Computed values

Task: estimate the HSE result for tetragonal Sc3Y5 (#99).
Answer: density of states within about 0.4 eV of the Fermi energy 1.457 states/eV per atom

Task: estimate the GGA-PBEsol result for trigonal Cd3BeMg2Te6 (#156).
Answer: elastic constant C13 29.17 GPa, elastic constant C33 74.57 GPa, elastic constant C44 12.04 GPa and Poisson's ratio νH in the Hill approximation 0.349

Q: What does r2SCAN+rVV10 give for Co substituting for Ni in Nb3Ni (Pm-3n) (1 in 8)?
A: The ΔE_sub is 0.25 eV.

Task: estimate the GGA-PBEsol result for a (11-20)-oriented hexagonal Al2PAs surface (#187) (7.3 Å film).
Answer: WF 5.54 eV

Task: estimate the HSEsol result for a (110)-oriented tetragonal In3PdSc4 surface (#123) (7.0 Å film).
Answer: density of states within about 0.2 eV of the Fermi energy 0.619 states/eV per atom

Q: What does rev-vdW-DF2 give for an ultrathin sheet of monoclinic copper(II) bromide (#12) (1 layer)?
A: The energy of cleavage is 0.27 J/m2.

Task: estimate the GGA-PBEsol result for a (001)-oriented orthorhombic NiYGeSi surface (#63) (6.0 Å film).
Answer: surface energy σ 1.51 J/m2

Task: estimate the GGA-PBEsol result for a (001)-oriented tetragonal NbTaC2 surface (#141) (11.1 Å film).
Answer: density of states within about 0.2 eV of the Fermi energy 0.354 states/eV per atom

Task: estimate the GGA-PBEsol result for V_Fe^{0} in orthorhombic ZrFe2O5 (#63) (48-atom cell).
Answer: M_tot per cell 2 Bohr magnetons and maximum local spin moment 3.727 Bohr magnetons

Task: estimate the rMS-RPBEl result for a (001)-oriented monoclinic SnGe2 surface (#12) (8.2 Å film, hydrogen-capped).
Answer: calculated electronic band gap 0.58 eV

Q: What does rVV10 give for TeSe2 (R-3m)?
A: The volume is 28.5 Å^3/atom.

Q: What does HSE give for the (010) surface of BaC2 (C2/c) (9.4 Å film)?
A: The calculated electronic band gap is 3.20 eV.

Q: What does r²SCAN give for the (110) surface of Pd4NiAl5 (P4/mmm) (8.5 Å film)?
A: The calculated electronic band gap is 0.00 eV.

Task: estimate the r²SCAN result for Pt_Co in cubic CoIrZrMg (#216) (1 in 8) (remark: doubtful).
Answer: M_tot per cell 2.391 Bohr magnetons

Q: What does GGA-PBEsol give for the (001) surface of V3Mo3Al (P-1) (11.4 Å film)?
A: The WF is 4.41 eV.

Task: estimate the r2SCAN+rVV10 result for a (100)-oriented tetragonal AlNiScN surface (#129) (5.0 Å film).
Answer: surface energy σ 2.05 J/m2